With one-shot HSE06 on r²SCAN+rVV10 orbitals and geometries, we obtain for a (100)-oriented freestanding β-Ga<sub>2</sub>O<sub>3</sub> (C2/m) film 6 cation layers thick (indexed on a 12.2 × 3.0 × 5.8 Å cell, 2×1 cell, bare, doped with 2 N for O and 1 O vacancy per 35 Å² cell, dopants in the outermost cation layer) (remark: not checked against measurements) a ΔE<sub>sol</sub> (reactant NH<sub>3</sub>, product H<sub>2</sub>O) of 2.075 eV per N.
Calculations on the reaction Zn(C2H5)2(g) + H* → ZnC2H5* + C2H6(g) (exchange with a surface group; the molecule's C atom bonds to the surface group's H atom, and the rest of the molecule stays on the surface) at a surface N atom on hydrogen-covered GaN(000-1) (three out of four top-layer atoms carry H, 1.05 nm² simulation cell) with transition-state theory on rev-vdW-DF2//r²SCAN+rVV10 (remark: not checked against measurements) yield a common logarithm of the barrier-crossing frequency per free site, in s⁻¹, from the gas at 1 Torr and 700 °C of 0.0, a common logarithm of the barrier-crossing frequency per free site, in s⁻¹, from the gas at 1 Torr and 900 °C of 0.1, a common logarithm of the barrier-crossing frequency per free site, in s⁻¹, from the gas at 1 Torr and 1100 °C of 0.2, a log10 of the rate constant in s⁻¹ from the adsorbed state at 700 °C of 7.5, a log10 of the rate constant in s⁻¹ from the adsorbed state at 900 °C of 8.4 and a log10 of the rate constant in s⁻¹ from the adsorbed state at 1100 °C of 9.0.
With DFT-r2SCAN, we obtain for ZrO<sub>2</sub> (space group P2<sub>1</sub>/c) (baddeleyite type, a < b < c, β = 99°, shear plane (110), shear direction [00-1], all other σ<sub>ij</sub> = 0) a lowest Γ-point optical mode frequency at a shear strain of 10.5% (imaginary frequencies given as negative) of 2.78 THz.
With ωB97X-D3(BJ), we obtain for the reactant complex of the gas-phase ligand exchange Ir(acac)(cod) + Al(CH3)3 → Ir(CH3)(cod) + Al(acac)(CH3)2 (singlet; acac: acetylacetonate, cod: 1,5-cyclooctadiene) a r_Ir–O (bond cleaved in the reaction) of 2.09 Å, a bond order (Mayer) of the Ir–O bond broken on going from reactants to products of 0.62, a r_Al–C (bond cleaved in the reaction) of 1.98 Å, a bond order (Mayer) of the Al–C bond broken on going from reactants to products of 0.99, an Ir–C distance (bond formed in the reaction) of 3.23 Å and a bond order (Mayer) of the Ir–C bond formed on going from reactants to products of 0.11.
With TASK, we obtain for an O vacancy near the interface of a ZrO<sub>2</sub> and SiO<sub>2</sub> bilayer on Si(001), ZrO<sub>2</sub> outermost (3.7 Å deep in a-ZrO<sub>2</sub>, measured from interface 3, the 2nd SiO<sub>2</sub>/ZrO<sub>2</sub> interface, 3-fold Zr-coordinated site) (remark: one site in one model; shallow levels aren't counted; a lower structure may be missing) a preferred charge state for a Fermi level at the Si valence-band edge of 2 e and a q at E<sub>F</sub> = E<sub>CBM</sub> of Si of 0.00 e.
Calculations on C at the O position paired with Mg at the Hf position (C<sub>O</sub>–Mg<sub>Hf</sub>) in o-HfO<sub>2</sub> (space group Pca2<sub>1</sub>) (charge +1, spin 1/2, on the O site with 3 Hf at a mean 2.10 Å, about C1 symmetry, nucleus: O with 1 C at 1.39 Å, 1 Mg at 2.13 Å and 2 Hf at 2.29 to 2.64 Å, 1.39 Å from the atom with the most spin) with DFT-HSE06 (remark: the electron may be partly the host's own) yield a ¹⁷O HFC principal value A<sub>ii</sub> (lowest in magnitude) of 0.64 MHz, a principal component of A(¹⁷O) with the second-largest magnitude of 2.05 MHz, a ¹⁷O principal hyperfine coupling constant (largest in magnitude) of -59.4 MHz and a core-polarization contribution to the ¹⁷O isotropic hyperfine coupling constant of 15.3 MHz.
With DFT-r2SCAN, we obtain for heavily beryllium-doped GaAlAs<sub>2</sub> (P-4m2) with 12.5% gallium-site substitution (1.4×10²¹ cm⁻³) (ordered alloy, periodically repeated neutral dopants, lattice constants fixed at the undoped r2SCAN values, no SOC) (remark: the same calculation in HSE06 missed its lab check) a calculated shift in bandgap energy from the undoped to the doped crystal (host-like band edges) of 0.077 eV.
Calculations on the band of the symmetric C-H stretch of CH3 bonded to Al (one mode per cell) at the reacting site before the step Cl* + AlMe2* → AlMe2Cl (earlier: AlMe2Cl monomer dissociates at its bond to Cl) on clean (111) surface of rhodium (1.0 nm² per periodic cell) with r²SCAN+rVV10 yield an average interatomic distance in the bonds that stretch of 1.094 Å and a longitudinal Cartesian force constant between the bonded atoms of 30.1 eV/Å².
With DFT-r2SCAN, we obtain for a Zn atom (bonded to 5 O; to 6 O without the defect; 3.83 Å from the defect) at an O vacancy (charge 0; the missing O was bonded to 2 Ga and 2 Zn; nearest metals Zn at 2.1 Å, Ga at 2.2 Å, Ga at 2.2 Å, Zn at 2.3 Å and Ga at 3.5 Å) in amorphous Ga-Zn oxide (Ga:Zn = 2:1) (remark: not checked against measurements; a learned potential made the glass; with the core hole its sign may differ) an initial-state Zn 1s core-level binding energy shift relative to the Zn average in the defect-free film of 0.16 eV and an initial-state Zn 1s core-level shift (CLS) from the same atom's binding energy in the pristine structure of 0.14 eV.
With DFT-r2SCAN, we obtain for a Zn atom (bonded to 4 O; 2.56 Å from the defect) at an O vacancy holding one H (charge +1; as H on metal; the missing O was bonded to 1 In and 3 Zn; nearest metals Zn at 1.9 Å, Zn at 2.0 Å, In at 2.3 Å, Zn at 2.6 Å and Zn at 3.4 Å) in amorphous In-Zn-O with In:Zn = 1:2 (remark: such values missed their lab check; a learned potential made the glass) a ⁶⁷Zn C_Q of 53.5 MHz and an EFG tensor asymmetry of 0.21.
Calculations on P at a substitutional site paired with an O interstitial (P<sub>Ge</sub>–O<sub>i</sub>) in diamond-cubic Ge (at the measured lattice, charge +1, Cs symmetry, local vibrational mode: the 2nd highest of 4) with DFT-r2SCAN yield a harmonic vibrational wavenumber of 445 cm-1, a harmonic mode frequency ω (64-site supercell, Brillouin zone sampled at one point) of 442 cm-1 and a harmonic frequency ω with the defect oxygen atom labeled as ¹⁸O instead of ¹⁶O of 436 cm-1.
Calculations on the gas-phase reaction AlMeCl2(NH2Me) → AlMeCl2 + MeNH2 with a collision-limit estimate on ωB97M-V//PBE0-D3(BJ) (remark: not checked against measurements) yield a log10 of the upper limit to the high-pressure-limit rate constant (s⁻¹) at 200 °C of 2.3, a log10 of the upper limit to the high-pressure-limit rate constant (s⁻¹) at 300 °C of 5.1 and a log10 of the upper limit to the high-pressure-limit rate constant (s⁻¹) at 400 °C of 7.1.
Calculations on Hf<sub>0.5</sub>Zr<sub>0.5</sub>O<sub>2</sub>:La,P (3.12 and 3.12 cat%, respectively) in the monoclinic P21/c phase (zero external stress, random alloy modelled by one Hf<sub>15</sub>Zr<sub>15</sub>LaPO<sub>64</sub> SQS) with r²SCAN+rVV10 yield an effective coordination number of La of 6.6, an average bond length of La of 2.353 Å, an effective coordination number of Hf of 6.6, an average bond length of Hf of 2.124 Å, an effective coordination number of Zr of 6.5 and an average bond length of Zr of 2.135 Å.
With rev-vdW-DF2, we obtain for solid Ti(C13H21)2H (C13H21 has SMILES Cc1c(C)c(C)[c-](C(C)(C)C)c1C) (P-1 molecular crystal, primitive cell of 4 formula units, disorder represented by an ordered model) (remark: this method missed its lab check on differences between like compounds; this functional's sublimation energies depend on the pseudopotentials) a static sublimation energy without vibrational contributions of 140.8 kJ/mol, a heat of sublimation at 298 K (approximated as static energy − 2RT) of 135.8 kJ/mol, a cohesive energy of the crystal relative to unrelaxed molecules of 145.8 kJ/mol and a single-molecule energy change on optimisation in vacuo from the solid-state geometry of -5.0 kJ/mol.
With DFT-PBEsol, we obtain for the band of the bend of CH bonded to two C and Ru (mixed with the rock of CH2 bonded to two C; the 4th highest in wavenumber of 5 such; 8 modes per cell) at the reacting site after the step Ru(EtCp)2 → C14H17Ru* + H* (Ru(EtCp)2 dissociates at a C-H bond of an ethyl's CH3) on clean (111) surface of iridium (1.0 nm² per periodic cell) (remark: not checked against measurements; the product may have lower forms) an IR intensity per cell with the field normal to the surface of 8.9 km/mol.
Calculations on NH<sub>3</sub> adsorbate on NiAl(100), Al-terminated with detailed balance with unit sticking on optB88-vdW//rev-vdW-DF2 (remark: the same calculation in rev-vdW-DF2 missed its lab check on binding energies) yield a log10 k<sub>des</sub>(200 °C) in s⁻¹ of 2.4, a log10 k<sub>des</sub>(300 °C) in s⁻¹ of 4.6 and a log10 k<sub>des</sub>(400 °C) in s⁻¹ of 6.1.
Calculations on a surface Si atom (bonded to Si and 2 Ge, and to Cl of the adsorbate; 0.4 Å below the adsorbate-free surface's top heavy atom) beside reacted TiCl4 (split into Cl3Ti (on Ge and Si) and Cl (on Si)) on uncovered (100) face of Si<sub>0.5</sub>Ge<sub>0.5</sub>, reconstructed into asymmetric dimers with primitive (2×2) periodicity (adsorbed at a surface density of 0.82 × 10¹⁴ per cm²) with r²SCAN ΔSCF on r²SCAN+rVV10 geometries (remark: its lab check passed, but had no case like this; one random arrangement of the alloy; other products may be lower) yield a Si 2p3/2 core ionization energy (relative to the vacuum level of the surface with no adsorbate, calibrated using one experimental peak) of 104.75 eV, a XPS chemical shift of Si 2p3/2 from the substrate component of 0.54 eV, a Si 2p3/2 core-level shift excluding final-state screening, relative to the same line of the substrate of 0.39 eV and a final-state (screening) contribution to the Si 2p3/2 binding energy shift from the substrate line of 0.15 eV.
With HSE06-D3(BJ)//r²SCAN+rVV10, we obtain for the etch step Cl(g) → Cl (on its neighbour Si), with none of the surface's bonds parted (the first reaction of Cl• near the Si-Si back bond of (*O)(*Si)(*SiCl)SiCl; O inserted in one of its back bonds) on Si(100)-(2×1):Cl with one Cl on each dimer atom (1.18 nm² slab cell) (remark: not checked against measurements; without the halogen atom's spin-orbit coupling) an energy of adsorption before the reaction step (negative if bound) of -0.21 eV.
Calculations on the band of the symmetric Si-C stretch of CH3 bonded to Si (mixed with the symmetric Si-O stretch of O bonded to two Si; one mode per cell) at the reacting site before the step O-SiMe3* + AlCl3 → O-AlCl2* + SiMe3Cl (earlier: SiMe3(NMe2) binds at O-H and loses NMe2 as HNMe2) on α-cristobalite SiO<sub>2</sub>(101) surface with 4.9 single silanol groups per nm² (1.6 nm² per periodic cell) with DFT-PBEsol (remark: not checked against measurements; less sure, as it couples to atoms that were held; rough, from few k-points) yield an IR intensity per cell summed over both in-plane directions of 36 km/mol.
With DFT-r2SCAN, we obtain for an O atom (neighbours Zn at 1.92 Å (which has 4 O), In at 2.08 Å (5 O), In at 2.26 Å (6 O); 2.75 Å from the defect) at an O vacancy with one H 2.6 Å away (charge 0; as H on metal; the missing O was bonded to 3 In; the metals nearest to the vacant site are In at 2.0 Å, In at 2.1 Å, In at 2.3 Å, Zn at 3.3 Å and Zn at 3.3 Å) in amorphous In-Zn-O with In:Zn = 5:1 (remark: a learned potential made the glass; it may ionize in a larger cell; this form is never the stable one in HSE06) an integrated s spin density within the atom's PAW sphere of 0.005 electrons and a l = 1 projected spin population in the atom's PAW augmentation sphere of 0.053 electrons.
With DFT-r2SCAN, we obtain for Co at the Al position (Co<sub>Al</sub>) in rhombohedral perovskite LaAlO<sub>3</sub> (lowest formation energy configuration for each q) (remark: rough, as the host's stress is far from linear; a doubtful electronic state; not checked against measurements) a ∂(ε(+1/0) − E<sub>VBM</sub>)/∂P of 4 meV/GPa and a pressure coefficient of the depth of the (+1/0) charge transition level below the conduction band edge of -10 meV/GPa.
Calculations on N_O with added H near the a-Al<sub>2</sub>O<sub>3</sub>/a-InGaZnO<sub>4</sub> interface (within non-crystalline InGaZnO<sub>4</sub>, 0.6 Å from interface no. 2) with DFT-HSE06 (remark: one site in one model; the passivant doesn't stay bonded at the defect; this method missed its lab check) yield a Fermi-contact term A<sub>iso</sub> for N-14, atom of highest spin density, q = +3 of 38.0 MHz.
With scalar-relativistic Hartree-Fock, we obtain for an isolated pair of neutral Re and Ir atoms (lowest electronic state found, relative to the separate atoms) (remark: not checked against measurements; lacks spin-orbit coupling, which matters here) a potential energy of interaction with the atoms 1.1 Å apart of 180.5 eV, a potential energy of interaction with the atoms 1.2 Å apart of 110.9 eV, a potential energy of interaction with the atoms 1.3 Å apart of 68.36 eV, a potential energy of interaction with the atoms 1.4 Å apart of 42.19 eV, a potential energy of interaction with the atoms 1.5 Å apart of 26.11 eV and a potential energy of interaction with the atoms 1.6 Å apart of 16.41 eV.
Calculations on Sc(acac)3 adsorbed on Al/Sc-terminated Al3Sc(111) precovered with 4.9 CH3 per nm² (2.03 nm² cell, acac: acetylacetonate) with rev-vdW-DF2 (remark: this method missed its lab check on clean surfaces; it binds differently on the clean surface) yield a change in E<sub>ads</sub> with respect to the pristine surface (positive = less strongly bound) of 1.46 eV.